Q: What does transition-state theory with Eckart tunneling on PBE0-D3(BJ)//ωB97X-D3(BJ) give for the gas-phase protolysis RuCl4 + HN(CH3)2 → Ru(N(CH3)2)Cl3 + HCl (remark: the same calculation in ωB97M-V missed its lab check on rates; a ground state's spin is unsure)?
A: The log10 of the rate constant in cm³ molecule⁻¹ s⁻¹ (100 °C, high-pressure limit) is -16.0, the log10 of the rate constant in cm³ molecule⁻¹ s⁻¹ (200 °C, high-pressure limit) is -15.6, the log10 of the rate constant in cm³ molecule⁻¹ s⁻¹ (300 °C, high-pressure limit) is -15.3 and the log10 of the rate constant in cm³ molecule⁻¹ s⁻¹ (400 °C, high-pressure limit) is -15.0.

Task: estimate the transition-state theory with Eckart tunneling on CCSD(T)//ωB97X-D3(BJ) result for the gas-phase ligand exchange TaH2Br3 + AlH3 → TaH3Br2 + AlH2Br (remark: not checked against measurements; in ωB97M-V at 300 °C it's limited by collisions, so only an upper bound; overstated, as the saddle lies below the reactants; the pair may be trapped as a complex; its basis overbinds saddles with such heavy atoms, so the barrier is probably too low).
Answer: log10 of the rate constant in cm³ molecule⁻¹ s⁻¹ (100 °C, high-pressure limit) -9.4, log10 of the rate constant in cm³ molecule⁻¹ s⁻¹ (200 °C, high-pressure limit) -9.3, log10 of the rate constant in cm³ molecule⁻¹ s⁻¹ (300 °C, high-pressure limit) -9.3 and log10 of the rate constant in cm³ molecule⁻¹ s⁻¹ (400 °C, high-pressure limit) -9.3

Task: estimate the transition-state theory with Eckart tunneling on PBE0-D3(BJ)//ωB97X-D3(BJ) result for gas-phase abstraction from Si(CH3)4 by CH3 to form Si(CH2)(CH3)3 and CH4.
Answer: log10 of the rate constant in cm³ molecule⁻¹ s⁻¹ (100 °C, high-pressure limit) -16.2, log10 of the rate constant in cm³ molecule⁻¹ s⁻¹ (200 °C, high-pressure limit) -15.5, log10 of the rate constant in cm³ molecule⁻¹ s⁻¹ (300 °C, high-pressure limit) -14.9 and log10 of the rate constant in cm³ molecule⁻¹ s⁻¹ (400 °C, high-pressure limit) -14.4

Q: What does transition-state theory with Eckart tunneling on ωB97M-V//ωB97X-D3(BJ) give for the gas-phase silylation reaction HfI4 + SiHCl3 → Hf(SiCl3)I3 + HI (remark: not checked against measurements)?
A: The log10 of the rate constant in cm³ molecule⁻¹ s⁻¹ (100 °C, high-pressure limit) is -40.4, the log10 of the rate constant in cm³ molecule⁻¹ s⁻¹ (200 °C, high-pressure limit) is -35.0, the log10 of the rate constant in cm³ molecule⁻¹ s⁻¹ (300 °C, high-pressure limit) is -31.4 and the log10 of the rate constant in cm³ molecule⁻¹ s⁻¹ (400 °C, high-pressure limit) is -28.8.

Task: estimate the transition-state theory with Eckart tunneling on ωB97M-V//ωB97X-D3(BJ) result for the gas-phase protolysis WO(CH3O)3Cl + CH3OH → WO(CH3O)4 + HCl (remark: this method missed its lab check on rates).
Answer: log10 of the rate constant in cm³ molecule⁻¹ s⁻¹ (100 °C, high-pressure limit) -15.2, log10 of the rate constant in cm³ molecule⁻¹ s⁻¹ (200 °C, high-pressure limit) -15.2, log10 of the rate constant in cm³ molecule⁻¹ s⁻¹ (300 °C, high-pressure limit) -15.1 and log10 of the rate constant in cm³ molecule⁻¹ s⁻¹ (400 °C, high-pressure limit) -15.1

Q: What does transition-state theory with Eckart tunneling on ωB97M-V//ωB97X-D3(BJ) give for the gas-phase protolysis TaCp(CO)4 + HCOOH → Ta(HCOO)(CO)4 + CpH (remark: this method missed its lab check on rates)?
A: The log10 of the rate constant in cm³ molecule⁻¹ s⁻¹ (100 °C, high-pressure limit) is -36.5, the log10 of the rate constant in cm³ molecule⁻¹ s⁻¹ (200 °C, high-pressure limit) is -32.1, the log10 of the rate constant in cm³ molecule⁻¹ s⁻¹ (300 °C, high-pressure limit) is -29.1 and the log10 of the rate constant in cm³ molecule⁻¹ s⁻¹ (400 °C, high-pressure limit) is -27.0.

Task: estimate the transition-state theory with Eckart tunneling on PBE0-D3(BJ)//ωB97X-D3(BJ) result for the gas-phase oxidative addition TaHCp2 + HF → TaH2Cp2F (remark: the same calculation in ωB97M-V missed its lab check on rates; needs a change of spin, so may be far slower; overstated, as the saddle lies below the reactants; may be far slower at low pressure; a path in another spin may be far faster; strong spin-orbit coupling is left out).
Answer: log10 of the rate constant in cm³ molecule⁻¹ s⁻¹ (100 °C, singlet path, high-pressure limit) -11.8, log10 of the rate constant in cm³ molecule⁻¹ s⁻¹ (200 °C, singlet path, high-pressure limit) -12.2, log10 of the rate constant in cm³ molecule⁻¹ s⁻¹ (300 °C, singlet path, high-pressure limit) -12.5 and log10 of the rate constant in cm³ molecule⁻¹ s⁻¹ (400 °C, singlet path, high-pressure limit) -12.6

Task: estimate the transition-state theory with Eckart tunneling on PBE0-D3(BJ)//ωB97X-D3(BJ) result for the gas-phase ligand exchange Ta(CH3)3Cl2 + Ga(CH3)3 → Ta(CH3)4Cl + Ga(CH3)2Cl (remark: not checked against measurements; a lower saddle may exist).
Answer: log10 of the rate constant in cm³ molecule⁻¹ s⁻¹ (100 °C, high-pressure limit) -18.1, log10 of the rate constant in cm³ molecule⁻¹ s⁻¹ (200 °C, high-pressure limit) -17.5, log10 of the rate constant in cm³ molecule⁻¹ s⁻¹ (300 °C, high-pressure limit) -17.0 and log10 of the rate constant in cm³ molecule⁻¹ s⁻¹ (400 °C, high-pressure limit) -16.7